Computed values

CCSD(T)//ωB97X-D3(BJ) gives the gas-phase dissociative ionization e⁻ + AcOnBu → CH3CH2CH2CHOC(O)CH3⁺ + H + 2 e⁻ (parent molecule: butyl acetate) a thermochemical threshold E_th(0 K) of 10.66 eV.